{"formula": "zinc-blende InP", "sg": "F-43m", "case": "Sn on In's site next to a vacancy of P, charge 0, atom: In with 3 P at 2.59 to 2.71 Å and 1 In at 3.05 Å, 2.1 Å from the defect", "xc": "HSE06 ΔSCF on r²SCAN geometries", "remark": "such values missed their lab check, which had only other elements; one k-point can split like atoms by about 0.3 eV", "ΔBE(In 3d) vs. defect-free bulk [eV]": -0.18}
{"formula": "amorphous In-Ga oxide (In:Ga = 1:5)", "case": "In atom (with a share of the trapped electrons; neighbours O at 2.19, 2.22, 2.32 and 2.33 Å; nearest metal Ga at 2.78 Å; 2.63 Å from the defect) at interstitial H (charge -1; as a hydroxyl; nearest metals Ga at 2.4 Å, In at 2.6 Å, Ga at 2.7 Å, Ga at 2.9 Å and Ga at 2.9 Å)", "xc": "HSE06 ΔSCF on r²SCAN geometries", "remark": "not checked against measurements; a learned potential made the glass; metals trap two of the electrons, and in HSE06 such forms are almost never as stable as charge +1; without the cell's charged background, about 0.2 eV higher per unit of positive charge", "indium 3d core-level binding energy minus its mean value in the film without defects [eV]": -0.61}
{"formula": "amorphous indium-gallium oxide (2:1 In:Ga)", "case": "In atom (neighbours O at 2.04, 2.13, 2.24, 2.27 and 2.30 Å; H at 1.84 Å; nearest metal In at 3.18 Å; 1.84 Å from the defect) at interstitial H (charge -1; as H on metal; nearest metals In at 1.8 Å, In at 2.0 Å, Ga at 2.7 Å, In at 3.5 Å and In at 3.6 Å)", "xc": "r²SCAN ΔSCF", "remark": "not checked against measurements; a learned potential made the glass; usually not the lowest form at this charge; includes a lasting rearrangement of the glass; without the cell's charged background, about 0.2 eV higher per unit of positive charge", "indium 3d core-level binding energy minus its mean value in the film without defects [eV]": -0.23}
{"formula": "amorphous In-Ga-Zn oxide (In:Ga:Zn = 3:2:1)", "case": "In atom (with a share of the trapped electrons; neighbours O at 2.07, 2.17, 2.20 and 2.27 Å; nearest metal In at 2.79 Å; 2.82 Å from the defect) at interstitial H (charge -1; as a hydroxyl; nearest metals Ga at 2.4 Å, In at 2.8 Å, In at 3.0 Å, In at 3.2 Å and Ga at 3.2 Å)", "xc": "r²SCAN ΔSCF", "remark": "not checked against measurements; a learned potential made the glass; it may ionize in a larger cell; metals trap two of the electrons, and in HSE06 such forms are almost never as stable as charge +1; includes a lasting rearrangement of the glass; without the cell's charged background, about 0.2 eV higher per unit of positive charge", "indium 3d core-level binding energy minus its mean value in the film without defects [eV]": -0.48}
{"formula": "amorphous In-Ga-Zn-O (In:Ga:Zn = 3:1:2)", "case": "In atom (with a share of the trapped electrons; neighbours O at 2.14, 2.14, 2.23, 2.56 and 2.62 Å; nearest metal In at 3.05 Å; 1.74 Å from the defect) at an O vacancy with one H 2.0 Å away (charge -1; as H on metal; the missing O was bonded to 3 In; the metals nearest to the vacant site are In at 1.7 Å, In at 1.7 Å, In at 2.2 Å, Ga at 3.6 Å and Ga at 3.6 Å)", "xc": "HSE06 ΔSCF on r²SCAN geometries", "remark": "not checked against measurements; a learned potential made the glass; metals trap two of the electrons, and in HSE06 such forms are almost never as stable as charge +1; without the cell's charged background, about 0.2 eV higher per unit of positive charge", "indium 3d core-level binding energy minus its mean value in the film without defects [eV]": -0.53}
{"formula": "amorphous Al2O3 on amorphous In3GaZn2O8", "case": "In atom (bonded to 6 O at 1.99 to 2.46 Å; 3.6 Å from the defect's centre; 6.6 Å into the amorphous In3GaZn2O8 from the other interface) at an O vacancy (charge +2; 6.8 Å into the amorphous In3GaZn2O8 from the interface) in a stack", "xc": "r²SCAN ΔSCF on HSE06 geometries", "remark": "atoms' shifts narrowly missed their lab check; one small model of the interface; includes a wider rearrangement of the stack; an unsure alignment", "XPS binding-energy shift of In 3d from the same atom's defect-free value [eV]": 0.16}
{"formula": "amorphous In-Ga-Zn-O (In:Ga:Zn = 2:3:1)", "case": "In atom (with a share of the trapped electrons; neighbours O at 2.14, 2.19 and 2.23 Å; nearest metal Ga at 2.99 Å; 1.63 Å from the defect) at an O vacancy (charge 0; the missing O was bonded to 1 In and 2 Ga; nearest metals In at 1.6 Å, Ga at 1.8 Å, Ga at 2.1 Å, In at 2.9 Å and In at 3.6 Å)", "xc": "LAK ΔSCF on r²SCAN geometries", "remark": "not checked against measurements; a learned potential made the glass", "indium 3d core-level binding energy minus its mean value in the film without defects [eV]": -0.82}
{"formula": "a-InGaZnO4 at a low density of 5.24 g/cm³", "case": "In atom (with a share of the trapped electrons; neighbours O at 2.14, 2.14, 2.14 and 2.61 Å; nearest metal In at 2.86 Å; 1.62 Å from the defect) at an O vacancy with one H 2.6 Å away (charge -1; as H on metal; the missing O was bonded to 2 In and 2 Zn; the metals nearest to the vacant site are In at 1.6 Å, In at 2.0 Å, Zn at 2.2 Å, Zn at 2.3 Å and Ga at 3.4 Å)", "xc": "HSE06 ΔSCF on r²SCAN geometries", "remark": "not checked against measurements; a learned potential made the glass; metals trap two of the electrons, and in HSE06 such forms are almost never as stable as charge +1; without the cell's charged background, about 0.2 eV higher per unit of positive charge", "indium 3d core-level binding energy minus its mean value in the film without defects [eV]": -0.87}
{"formula": "amorphous In-Ga-Zn-O (In:Ga:Zn = 1:1:2)", "case": "In atom (with a share of the trapped electrons; neighbours O at 2.13, 2.18, 2.31, 2.39 and 2.46 Å; nearest metal Zn at 2.77 Å; 3.63 Å from the defect) at interstitial H (charge -1; as a hydroxyl; nearest metals Zn at 2.4 Å, Zn at 2.4 Å, Zn at 2.5 Å, Zn at 2.8 Å and In at 2.9 Å)", "xc": "LAK ΔSCF on r²SCAN geometries", "remark": "not checked against measurements; a learned potential made the glass; it may ionize in a larger cell; metals trap two of the electrons, and in HSE06 such forms are almost never as stable as charge +1; includes a lasting rearrangement of the glass; without the cell's charged background, about 0.2 eV higher per unit of positive charge", "indium 3d core-level binding energy minus its mean value in the film without defects [eV]": -1.02}
{"formula": "amorphous indium-zinc oxide (1:3 In:Zn)", "case": "In atom (neighbours O at 2.05, 2.12, 2.14, 2.18 and 2.24 Å; nearest metal Zn at 2.93 Å), defect-free, melt-quenched sample 6", "xc": "r²SCAN ΔSCF", "remark": "not checked against measurements; a learned potential made the glass", "indium 3d core-level binding energy minus its mean value in the film without defects [eV]": -0.03}
{"formula": "amorphous In-Ga-Zn-O (In:Ga:Zn = 4:1:1)", "case": "In atom (with a share of the trapped electrons; neighbours O at 2.05, 2.18 and 2.24 Å; nearest metal In at 2.69 Å; 2.12 Å from the defect) at an O vacancy holding one H (charge -1; as H on metal; the missing O was bonded to 4 In; nearest metals In at 1.8 Å, In at 2.1 Å, In at 2.5 Å, In at 2.5 Å and Ga at 3.4 Å)", "xc": "HSE06 ΔSCF on r²SCAN geometries", "remark": "not checked against measurements; a learned potential made the glass; it may ionize in a larger cell; metals trap two of the electrons, and in HSE06 such forms are almost never as stable as charge +1; without the cell's charged background, about 0.2 eV higher per unit of positive charge", "indium 3d core-level binding energy minus its mean value in the film without defects [eV]": -0.19}
{"formula": "amorphous In-Ga-Zn-O (In:Ga:Zn = 1:2:1)", "case": "In atom (neighbours O at 2.04, 2.12, 2.15, 2.17 and 2.19 Å; nearest metal Ga at 3.06 Å), defect-free, melt-quenched sample 8", "xc": "r²SCAN ΔSCF", "remark": "not checked against measurements; a learned potential made the glass", "indium 3d core-level binding energy minus its mean value in the film without defects [eV]": 0.40}
{"formula": "amorphous In-Zn oxide (In:Zn = 2:1)", "case": "In atom (with a share of the trapped electrons; neighbours O at 2.06, 2.14, 2.21 and 2.24 Å; nearest metal Zn at 2.73 Å; 5.04 Å from the defect) at interstitial H (charge -1; as a hydroxyl; nearest metals Zn at 2.3 Å, Zn at 2.4 Å, Zn at 2.7 Å, In at 2.7 Å and In at 3.0 Å)", "xc": "HSE06 ΔSCF on r²SCAN geometries", "remark": "not checked against measurements; a learned potential made the glass; it may ionize in a larger cell; metals trap two of the electrons, and in HSE06 such forms are almost never as stable as charge +1; without the cell's charged background, about 0.2 eV higher per unit of positive charge", "indium 3d core-level binding energy minus its mean value in the film without defects [eV]": -1.25}
{"formula": "amorphous In-Ga-Zn-O (In:Ga:Zn = 1:1:4)", "case": "In atom (with a share of the trapped electrons; neighbours O at 2.12, 2.19 and 2.23 Å; nearest metal Zn at 2.57 Å; 3.89 Å from the defect) at an O vacancy holding one H (charge -1; as H on metal; the missing O was bonded to 1 In and 3 Zn; nearest metals Zn at 1.7 Å, Zn at 1.9 Å, Zn at 2.0 Å, In at 2.4 Å and Zn at 3.6 Å)", "xc": "r²SCAN ΔSCF", "remark": "not checked against measurements; a learned potential made the glass; it may ionize in a larger cell; metals trap two of the electrons, and in HSE06 such forms are almost never as stable as charge +1; includes a lasting rearrangement of the glass; without the cell's charged background, about 0.2 eV higher per unit of positive charge", "indium 3d core-level binding energy minus its mean value in the film without defects [eV]": -0.51}
{"formula": "a-SiO2-coated a-InGaZnO4 (model structure 2)", "case": "In atom (bonded to 5 O at 2.04 to 2.44 Å and 1 F at 2.30 Å; bonded to the added F; 1.3 Å into the amorphous InGaZnO4 from the interface) at an O vacancy with added F (charge +1; 0.5 Å into the amorphous SiO2 from the interface) in a stack", "xc": "PBEsol ΔSCF on HSE06 geometries", "remark": "atoms' shifts narrowly missed their lab check; one small model of the interface; includes a wider rearrangement of the stack", "XPS binding-energy shift of In 3d from the same atom's defect-free value [eV]": 0.65, "In 3d binding-energy shift excluding final-state screening, vs. the same atom with no defect [eV]": 0.67, "final-state (screening) contribution to the In 3d binding energy shift relative to the same atom in the defect-free structure [eV]": -0.02}
{"formula": "amorphous In-Ga-Zn-O (In:Ga:Zn = 5:1:6)", "case": "In atom (with a share of the trapped electrons; neighbours O at 2.12, 2.24, 2.33 and 2.45 Å; nearest metal In at 2.99 Å; 2.13 Å from the defect) at an O vacancy holding one H (charge -1; as H on metal; the missing O was bonded to 4 In; nearest metals In at 1.5 Å, In at 2.1 Å, In at 2.2 Å, In at 2.5 Å and Zn at 3.7 Å)", "xc": "HSE06 ΔSCF on r²SCAN geometries", "remark": "not checked against measurements; a learned potential made the glass; it may ionize in a larger cell; metals trap two of the electrons, and in HSE06 such forms are almost never as stable as charge +1; without the cell's charged background, about 0.2 eV higher per unit of positive charge", "indium 3d core-level binding energy minus its mean value in the film without defects [eV]": -0.62}
{"formula": "amorphous In-Ga-Zn-O (In:Ga:Zn = 4:2:3)", "case": "metal with a share of the trapped electrons at an O vacancy holding one H (charge -1; with two electrons trapped on metals)", "xc": "r²SCAN ΔSCF", "remark": "not checked against measurements; a learned potential made the glass; without the cell's charged background, about 0.2 eV higher per unit of positive charge; most sites may ionize in a larger cell; some sites include a lasting rearrangement of the glass; most sites are probably less stable than at charge +1", "mean shift in In 3d core-electron binding energy (ΔCEBE) across the 9 sites whose first coordination shell is 3 O, measured from the In average in the defect-free film [eV]": -0.43, "mean shift in In 3d core-electron binding energy (ΔCEBE) across the 10 sites whose first coordination shell is 4 O, measured from the In average in the defect-free film [eV]": -0.42, "mean shift in In 3d core-electron binding energy (ΔCEBE) across the 5 sites whose first coordination shell is 5 O, measured from the In average in the defect-free film [eV]": -0.56}
{"formula": "amorphous In-Ga-Zn-O (In:Ga:Zn = 2:1:3)", "case": "In atom (neighbours O at 2.15, 2.17, 2.23, 2.24 and 2.26 Å; H at 1.74 Å; nearest metal Zn at 3.00 Å; 1.74 Å from the defect) at an O vacancy holding one H (charge -1; as H on metal; the missing O was bonded to 1 In, 1 Ga and 1 Zn; nearest metals Zn at 1.7 Å, Ga at 1.7 Å, In at 2.3 Å, In at 2.8 Å and Zn at 3.2 Å)", "xc": "LAK ΔSCF on r²SCAN geometries", "remark": "not checked against measurements; a learned potential made the glass; it may ionize in a larger cell; metals trap two of the electrons, and in HSE06 such forms are almost never as stable as charge +1; without the cell's charged background, about 0.2 eV higher per unit of positive charge", "indium 3d core-level binding energy minus its mean value in the film without defects [eV]": -0.93}
{"formula": "amorphous In-Ga-Zn-O (In:Ga:Zn = 1:3:2)", "case": "In atom (neighbours O at 2.08, 2.09, 2.10, 2.13 and 2.22 Å; nearest metal Zn at 3.11 Å), defect-free, melt-quenched sample 6", "xc": "HSE06 ΔSCF on r²SCAN geometries", "remark": "not checked against measurements; a learned potential made the glass", "indium 3d core-level binding energy minus its mean value in the film without defects [eV]": 0.00}
{"formula": "amorphous form of In2O3", "case": "metal atom (of those within 4 Å) whose 1s level changes most at an O vacancy (charge +2)", "xc": "HSE06 ΔSCF on r²SCAN geometries", "remark": "not checked against measurements; a learned potential made the glass; without the cell's charged background, about 0.2 eV higher per unit of positive charge; some sites aren't minima in HSE06; some sites include a lasting rearrangement of the glass", "In 3d XPS binding-energy shift from the element's average in the defect-free film (mean over 29 In-occupied sites) [eV]": 0.39, "min. ΔBE(In 3d) (29 In sites, vs. mean In BE of the defect-free film) [eV]": -0.17, "shift in In 3d core-electron binding energy (ΔCEBE) from the In average of the film without defects, maximum of 29 indium sites [eV]": 0.90, "mean shift in In 3d core-electron binding energy (ΔCEBE) across the 6 sites whose first coordination shell is 4 O, measured from the In average in the defect-free film [eV]": 0.48, "mean shift in In 3d core-electron binding energy (ΔCEBE) across the 21 sites whose first coordination shell is 5 O, measured from the In average in the defect-free film [eV]": 0.36}
{"formula": "amorphous indium-zinc oxide (1:5 In:Zn)", "case": "In atom (with a share of the trapped electrons; neighbours O at 2.09, 2.15, 2.22 and 2.27 Å; nearest metal Zn at 2.61 Å; 2.78 Å from the defect) at interstitial H (charge -1; as a hydroxyl; nearest metals Zn at 2.3 Å, Zn at 2.5 Å, Zn at 2.5 Å, Zn at 2.5 Å and In at 2.8 Å)", "xc": "LAK ΔSCF on r²SCAN geometries", "remark": "not checked against measurements; a learned potential made the glass; it may ionize in a larger cell; metals trap two of the electrons, and in HSE06 such forms are almost never as stable as charge +1; includes a lasting rearrangement of the glass; without the cell's charged background, about 0.2 eV higher per unit of positive charge", "indium 3d core-level binding energy minus its mean value in the film without defects [eV]": -0.81}
{"formula": "amorphous In-Ga-Zn oxide (In:Ga:Zn = 5:1:3)", "case": "In atom (with a share of the trapped electrons; neighbours O at 2.20, 2.22, 2.23 and 2.25 Å; nearest metal In at 2.91 Å; 1.82 Å from the defect) at an O vacancy with one H 2.5 Å away (charge -1; as H on metal; the missing O was bonded to 2 In, 1 Ga and 1 Zn; the metals nearest to the vacant site are In at 1.8 Å, In at 1.9 Å, In at 2.7 Å, In at 3.3 Å and Ga at 3.6 Å)", "xc": "HSE06 ΔSCF on r²SCAN geometries", "remark": "not checked against measurements; a learned potential made the glass; it may ionize in a larger cell; metals trap two of the electrons, and in HSE06 such forms are almost never as stable as charge +1; without the cell's charged background, about 0.2 eV higher per unit of positive charge", "indium 3d core-level binding energy minus its mean value in the film without defects [eV]": -0.36}
{"formula": "amorphous InGaZn4O7 capped with amorphous HfO2", "case": "added In atom (bonded to 5 O at 2.00 to 2.30 Å; 0.6 Å into the amorphous HfO2 from the interface) at In on Hf's site (charge -1; 0.6 Å into the amorphous HfO2 from the interface) in a stack", "xc": "r²SCAN ΔSCF on HSE06 geometries", "remark": "atoms' shifts narrowly missed their lab check; one small model of the interface; includes this model's interface dipole", "In 3d core-level shift with respect to the mean binding energy in the interior of a-InGaZn4O7 without the defect [eV]": -0.74}
{"formula": "amorphous indium-gallium oxide (3:1 In:Ga)", "case": "In atom (with a share of the trapped electrons; neighbours O at 2.11, 2.17 and 2.19 Å; nearest metal In at 2.80 Å; 3.25 Å from the defect) at interstitial H (charge -1; as a hydroxyl; nearest metals In at 2.6 Å, In at 2.6 Å, In at 3.0 Å, In at 3.0 Å and Ga at 3.2 Å)", "xc": "HSE06 ΔSCF on r²SCAN geometries", "remark": "not checked against measurements; a learned potential made the glass; it may ionize in a larger cell; metals trap two of the electrons, and in HSE06 such forms are almost never as stable as charge +1; includes a lasting rearrangement of the glass; without the cell's charged background, about 0.2 eV higher per unit of positive charge", "indium 3d core-level binding energy minus its mean value in the film without defects [eV]": -0.53}
{"formula": "amorphous In-Ga-Zn-O (In:Ga:Zn = 10:1:1)", "case": "In atom (neighbours O at 2.05, 2.06, 2.13, 2.24 and 2.25 Å; nearest metal In at 3.10 Å; 3.58 Å from the defect) at an O vacancy (charge +2; the missing O was bonded to 2 In and 1 Ga; nearest metals Ga at 1.3 Å, In at 2.4 Å, In at 2.5 Å, Zn at 2.9 Å and In at 3.3 Å)", "xc": "HSE06 ΔSCF on r²SCAN geometries", "remark": "not checked against measurements; a learned potential made the glass; includes a lasting rearrangement of the glass; without the cell's charged background, about 0.2 eV higher per unit of positive charge", "indium 3d core-level binding energy minus its mean value in the film without defects [eV]": -0.19}
{"formula": "amorphous In-Zn oxide (In:Zn = 5:1)", "case": "In atom (with a share of the trapped electrons; neighbours O at 2.08, 2.08 and 2.15 Å; nearest metal In at 2.97 Å; 2.36 Å from the defect) at an O vacancy holding one H (charge -1; as H on metal; the missing O was bonded to 4 In; nearest metals In at 1.7 Å, In at 2.4 Å, In at 2.4 Å, In at 2.8 Å and Zn at 3.4 Å)", "xc": "HSE06 ΔSCF on r²SCAN geometries", "remark": "not checked against measurements; a learned potential made the glass; metals trap two of the electrons, and in HSE06 such forms are almost never as stable as charge +1; without the cell's charged background, about 0.2 eV higher per unit of positive charge", "indium 3d core-level binding energy minus its mean value in the film without defects [eV]": -0.29}
{"formula": "diamond-cubic Ge", "sg": "Fd-3m", "case": "In on Ge's site next to a vacancy of Ge, at the measured lattice, charge -3, atom: In with 6 Ge at 2.82 to 2.83 Å, part of the defect", "xc": "HSE06 ΔSCF on r²SCAN geometries", "remark": "such values missed their lab check, which had only other elements; one k-point can split like atoms by about 0.3 eV", "In 3d BE shift referenced to the indium-on-germanium defect with charge -1 [eV]": -0.02}
{"formula": "amorphous In-Ga-Zn-O (In:Ga:Zn = 2:1:2)", "case": "In atom (with a share of the trapped electrons; neighbours O at 2.19, 2.22, 2.40 and 2.44 Å; nearest metal Zn at 2.94 Å; 1.94 Å from the defect) at an O vacancy with one H 2.2 Å away (charge -1; as H on metal; the missing O was bonded to 1 In and 3 Zn; the metals nearest to the vacant site are Zn at 1.5 Å, In at 1.9 Å, Zn at 2.4 Å, Zn at 2.5 Å and Zn at 3.7 Å)", "xc": "r²SCAN ΔSCF", "remark": "not checked against measurements; a learned potential made the glass; metals trap two of the electrons, and in HSE06 such forms are almost never as stable as charge +1; without the cell's charged background, about 0.2 eV higher per unit of positive charge", "indium 3d core-level binding energy minus its mean value in the film without defects [eV]": -0.17}
{"formula": "amorphous In-Ga-Zn-O (In:Ga:Zn = 3:1:1)", "case": "In atom (neighbours O at 2.14, 2.15, 2.20, 2.20 and 2.31 Å; H at 1.89 Å; nearest metal Zn at 3.05 Å; 1.89 Å from the defect) at interstitial H (charge -1; as H on metal; nearest metals In at 1.9 Å, In at 2.2 Å, Ga at 2.8 Å, Zn at 2.9 Å and In at 2.9 Å)", "xc": "LAK ΔSCF on r²SCAN geometries", "remark": "not checked against measurements; a learned potential made the glass; usually not the lowest form at this charge; without the cell's charged background, about 0.2 eV higher per unit of positive charge", "indium 3d core-level binding energy minus its mean value in the film without defects [eV]": -0.46}
{"formula": "CuAu-I ordered InGaAs2", "sg": "P-4m2", "case": "Be on Ga's site next to a vacancy of As, In and Ga in alternate (001) planes (the real alloy is mostly random), charge 0, atom: In with 3 As at 2.68 to 2.75 Å and 1 In at 3.02 Å, 2.1 Å from the defect", "xc": "HSE06 ΔSCF on r²SCAN geometries", "remark": "such values missed their lab check, which had only other elements; one k-point can split like atoms by about 0.3 eV", "ΔBE(In 3d) vs. defect-free bulk [eV]": -0.03}
{"formula": "monoclinic HfO2", "sg": "P21/c", "case": "In on Hf's site next to Nb on Hf's site, charge 0, atom: In with 7 O at 2.09 to 2.35 Å, part of the defect", "xc": "HSE06 ΔSCF on r²SCAN geometries", "remark": "such values missed their lab check, which had only other elements", "In 3d BE shift referenced to the indium-on-hafnium defect with charge -1 [eV]": 0.30}
{"formula": "amorphous InGa3Zn2O8 capped with amorphous HfO2", "case": "In atom (bonded to 5 O at 2.05 to 2.26 Å; 2.3 Å from the defect's centre; 1.3 Å into the amorphous InGa3Zn2O8 from the interface) at an O vacancy with added 2 F (charge 0; 0.3 Å into the amorphous HfO2 from the interface) in a stack", "xc": "r²SCAN ΔSCF on HSE06 geometries", "remark": "atoms' shifts narrowly missed their lab check; one small model of the interface", "In 3d core-level shift with respect to the mean binding energy in the interior of a-InGa3Zn2O8 without the defect [eV]": -0.13}